First-principles data

According to PET-MAD-S 1.6 (machine-learned potential), Zr2SnPbH6 [No. 38] (remark: doubtful: the cell and its end members may not have kept one structure) has a ΔH_mix relative to ZrSnH3 (Cmcm) and ZrPbH3 (Cmcm) of 6.091 meV/atom.